First-principles data

* molybdenum triiodide (MoI$_{3}$) in Pmmn, no. 59, neutral Mo antisite on the I site (site 2 of 4), Mo-rich case, periodic cell with 32 atoms: DFT (r2SCAN) (remark: doubtful: it includes the strain energy of another functional's geometry) defect formation energy 3.60 eV
* Nb1 Sn1 Ti2 in Cmcm, no. 63, (001) surface, 7.1 Å thick layer: DFT (r2SCAN) density of states within about 0.2 eV of the Fermi level 1.171 states/eV per atom
* MoIr3 in P63/mmc, Zn substituting for Ir, 1 in 18: DFT (r2SCAN) density of states within about 0.4 eV of the Fermi level 0.626 states/eV per atom
* InAl3P2Sb2 in P3m1, (11-20) surface, 6.3 Å film: DFT (r2SCAN) surface energy 0.63 J/m2
* Br1 H4 I1 Li2 O2 in Pmm2, no. 25, neutral H vacancy (site 1 of 2), 40 atoms/cell: hybrid DFT (HSE06) mean outward shift of the defect site's first shell of neighbours 0.670 Å, largest shift of a host atom 0.726 Å
* Co1 Pd2 Ti3 in P4/mmm, no. 123, neutral Pd vacancy, 24-site supercell, all Δμ = 0 relative to the elemental phases: DFT (r2SCAN) (remark: doubtful: it relaxed to a cell whose proportions differ from the given one's by over 8%) defect formation energy 2.52 eV
* Ga3 Ge1 La3 in Imm2, no. 44, neutral Ga vacancy (next to 2 Ga), 35-site supercell, all Δμ = 0 relative to the elemental phases: DFT-PBEsol defect formation energy 2.21 eV
* Al2 Pd5 in C2/c, no. 15, (001) surface, 7.1 Å thick layer: hybrid DFT (HSE06) (remark: doubtful: it includes the strain energy of another functional's geometry) surface energy 1.58 J/m2
* Mo4 V1 in C2/m, no. 12, (100) surface, 18.9 Å thick layer: hybrid DFT (HSE06) (remark: doubtful: it includes the strain energy of another functional's geometry) surface energy 3.19 J/m2
* Mn1 Ni2 in I4$_{1}$/amd, no. 141, (001) surface, 5.4 Å thick layer: MACE-MPA-0 (machine-learned potential) surface energy 1.88 J/m2
* Ti2Pt in I4/mmm: hybrid DFT (HSE06) computed band gap 0.00 eV
* triclinic copper tungstate, In atom occupying a W lattice site, 1/4 substitution: DFT (r2SCAN) (remark: not the ground state) lattice constant a 4.647 Å, lattice constant b 4.935 Å, lattice constant c 5.861 Å, mean distance from the doped site to its 6 nearest neighbours 2.210 Å, change in volume per atom -0.464 %